DFT results

the study of a defect (r2SCAN, against HSE06's band edges) gives the Ag interstitial in hexagonal barium aluminate in P63 a ΔEf of the defect at midgap under optimal growth conditions for its formation of 1.67 eV and a silver interstitial defect formation energy relative to the pure element, with the Fermi level at midgap of 1.67 eV. the study of a defect (r2SCAN, against HSE06's band edges) gives substitutional Cu on the Ga site in Ga2Sr3O6 in I4/mmm a ΔEf of the defect at midgap under optimal growth conditions for its formation of 0.56 eV. the study of a defect (r2SCAN, against HSE06's band edges) predicts that substitutional Cu on the Ga site in monoclinic calcium gallate has a ΔEf of the defect at midgap under optimal growth conditions for its formation of 1.48 eV. the study of a defect (r2SCAN, against HSE06's band edges) predicts that the Au interstitial in Bi2BaO6 in P-31m has a ΔEf of the defect at midgap under optimal growth conditions for its formation of 0.58 eV and a gold interstitial defect formation energy relative to the pure element, with the Fermi level at midgap of -0.13 eV. the study of a defect (r2SCAN, against HSE06's band edges) predicts that interstitial Li in CaSi2B2O8 in Pnma has a ΔEf of the defect at midgap under optimal growth conditions for its formation of 0.43 eV and an interstitial formation energy at mid-gap (elemental reference) of -1.03 eV. the study of a defect (r2SCAN+rVV10, against HSE06's band edges) gives the H interstitial in Ag2GeTe2S in Cmc21 a ΔEf of the defect at midgap under optimal growth conditions for its formation of 1.17 eV. the study of a defect (r2SCAN, against HSE06's band edges) predicts that the Cl interstitial in monoclinic copper germanium sulfide in Cc has a ΔEf of the defect at midgap under optimal growth conditions for its formation of 3.51 eV and an interstitial formation energy at mid-gap (elemental reference) of 2.13 eV. the study of a defect (r2SCAN, against HSE06's band edges) predicts that a Sc vacancy in BiScO3 (bismuth scandate) in R3c has a ΔEf of the defect at midgap under optimal growth conditions for its formation of 1.04 eV. the study of a defect (r2SCAN, against HSE06's band edges, with one trapped carrier's self-interaction removed) gives the F interstitial in Si(CN2)2 (silicon dicarbodiimide) in Pn-3m a ΔEf of the defect at midgap under optimal growth conditions for its formation of 0.78 eV and a fluorine interstitial defect formation energy relative to the pure element, with the Fermi level at midgap of -2.78 eV. the study of a defect (r2SCAN+rVV10, against HSE06's band edges) predicts that substitutional Co on the Ag site in HgAg2SiTe4 in I-42m has a ΔEf of the defect at midgap under optimal growth conditions for its formation of 1.00 eV. the study of a defect (r2SCAN, against HSE06's band edges) gives the Br interstitial in Al22Mg7O40 in Cm a ΔEf of the defect at midgap under optimal growth conditions for its formation of 7.89 eV and an interstitial formation energy at mid-gap (elemental reference) of 6.81 eV. the study of a defect (r2SCAN, against HSE06's band edges) gives the N interstitial in Zn2CaSrAs3 in C2/m a ΔEf of the defect at midgap under optimal growth conditions for its formation of 2.16 eV and an interstitial formation energy at mid-gap (elemental reference) of 1.13 eV.